BaMoPO₆ (P312, trigonal) by r²SCAN (remark: doubtful) -> directional harmonic mean hole mass ⟨1/mh*⟩⁻¹ 2.627 m_0
Sb₂SnTeSe₄ (P1, triclinic) by OFR2 -> directional harmonic mean hole mass ⟨1/mh*⟩⁻¹ 0.583 m_0
LiBi4Ta3O14 (C2/c) by OFR2 -> directional harmonic mean hole mass ⟨1/mh*⟩⁻¹ 1.326 m_0
As₄Te₃S₃ (Cm, monoclinic), ε_biax = +2.4% in the (001) plane, all other strains zero by r²SCAN+D4 -> directional harmonic mean hole mass ⟨1/mh*⟩⁻¹ 0.873 m_0
Pb5H10N2Te2 (C2/c), at 6 GPa by r²SCAN+rVV10 -> directional harmonic mean hole mass ⟨1/mh*⟩⁻¹ 0.678 m_0
Cs2N3Cl (P4/mbm) by TASK (remark: doubtful) -> directional harmonic mean hole mass ⟨1/mh*⟩⁻¹ 3.084 m_0
Hg₄Se₃S (Cm, monoclinic) by LDA -> directional harmonic mean hole mass ⟨1/mh*⟩⁻¹ 0.697 m_0
CsCl₃ (R3̄m, rhombohedral) by r²SCAN (remark: doubtful) -> directional harmonic mean hole mass ⟨1/mh*⟩⁻¹ 2.190 m_0
GaAl2B2P5 (R3m) by GGA-PBEsol -> directional harmonic mean hole mass ⟨1/mh*⟩⁻¹ 0.354 m_0, median ħω of optical transitions 4.820 eV
Si₂H₇NS (Cc, monoclinic), ε_biax = +1.5% in the (001) plane, all other strains zero by rVV10 (remark: doubtful) -> directional harmonic mean hole mass ⟨1/mh*⟩⁻¹ 1.984 m_0
NaHCl2 (Pnnm) by LDA -> directional harmonic mean hole mass ⟨1/mh*⟩⁻¹ 1.398 m_0
keatite (silicon dioxide), under uniaxial strain of -1.5% in the [110] direction by GGA-PBEsol (remark: doubtful) -> directional harmonic mean hole mass ⟨1/mh*⟩⁻¹ 2.867 m_0
SrCaAl₂O₅ (Cm, monoclinic) by GGA-PBEsol (remark: doubtful) -> directional harmonic mean hole mass ⟨1/mh*⟩⁻¹ 1.349 m_0
BaNa₂GeSSe₃ (Cm, monoclinic), (001)-plane biaxial strain: +1% by LMBJ -> directional harmonic mean hole mass ⟨1/mh*⟩⁻¹ 1.339 m_0
ilmenite-type cadmium metastannate, under uniaxial strain of +2.4% in the [11̄00] direction by r²SCAN (remark: doubtful) -> directional harmonic mean hole mass ⟨1/mh*⟩⁻¹ 3.203 m_0
Sb₂Se₂S (R3m, rhombohedral) by TASK -> directional harmonic mean hole mass ⟨1/mh*⟩⁻¹ 0.235 m_0